When NBT (Imm2, No. 44) is calculated with DFT-r2SCAN (remark: doubtful), the formation energy is -2.63 eV atom⁻¹.